Computed values

Sr2Zn4InGe3 [P-4m2] by r²SCAN → cell volume per atom 21.0 Å³ per atom
Na5CoO2(CO3) [P2] by r²SCAN+U → cell volume per atom 15.0 Å³ per atom
Cs2Mg3AcF12 [R-3m] by r²SCAN → cell volume per atom 16.1 Å³ per atom
Y3CuS2 [Immm] by r²SCAN → cell volume per atom 21.9 Å³ per atom